Computed values

## Al2TiO5 [Pnnm], +1% biaxial strain parallel to (010)
rigid-ion Morse (force field) results
E(ε) − E(0): 1.618 meV/atom
mean in-plane stress σ∥ (positive = tensile): 2.203 GPa

## C24H16F4I2N2 [P-1], -1.2% [010] uniaxial strain
rVV10 results
remark: doubtful: a reported test of magnetic order or of stability may not show what is said of it
E(ε) − E(0): -0.389 meV/atom

## Ag2GeSTe2 [Cmc21], +1.6% [100] uniaxial strain
PET-OMAD-S+D3(BJ) (machine-learned potential) results
E(ε) − E(0): 0.417 meV/atom
axial stress under uniaxial loading (tensile positive): 0.222 GPa

## RhNiAgIn3 [Amm2], -2% biaxial strain parallel to (001)
r2SCAN meta-GGA results
remark: doubtful
E(ε) − E(0): 8.985 meV/atom

## C3Si [Pmma], +3% biaxial strain parallel to (001)
r2SCAN-L results
E(ε) − E(0): 25.35 meV/atom
mean in-plane stress σ∥ (positive = tensile): 16.27 GPa

## Ba2SrCu3As3 [R32], +1% [11-20] uniaxial strain
PET-OMat-S (machine-learned potential) results
E(ε) − E(0): 0.788 meV/atom
axial stress under uniaxial loading (tensile positive): 0.991 GPa

## SiSn [P4122], sheared by +1.8% between the [100] and [001] axes
r2SCAN meta-GGA results
E(ε) − E(0): 1.326 meV/atom
tangential stress: 0.879 GPa

## Fe4TiSi3 [P4/mmm], +1% biaxial strain in the (001) plane
r2SCAN meta-GGA results
E(ε) − E(0): 3.545 meV/atom
mean in-plane stress σ∥ (positive = tensile): 5.446 GPa